According to GGA-PBEsol, Na₂CrSnI₆ in No. 146 has a V/N of 35.5 Å³/atom. According to r²SCAN, SrNi₃Si₂ in No. 191 has a V/N of 14.7 Å³/atom.